AgHg₂AlS₄ (silver mercury aluminum sulfide) (No. 121) was studied in HSE06, where its calculated smallest direct gap equals 1.576 eV.

Within r2SCAN+D3(BJ), ordered Ta₁.₂₅Nb₀.₇₅Se (No. 107) is found to have a density of states within about 0.4 eV of the Fermi level of 0.533 states/eV per atom, a highest zone-centre vibration of the computed cell of 250.4 cm⁻¹ and an energy of mixing from Ta2Se and Nb2Se in the P4/nmm structure of -30.36 meV/atom.

Within r²SCAN, Rb₃TeO₃F₃ (No. 146) (using the Cs₃TeO₃F₃ cell parameters) is found to have a static dielectric constant of 9.5.

27R-SiC (uniaxial [1-100] strain of -1.5%) was studied in SOGGA, where its energy relative to the unstrained cell equals 3.424 meV/atom and its uniaxial stress, positive in tension equals -7.045 GPa.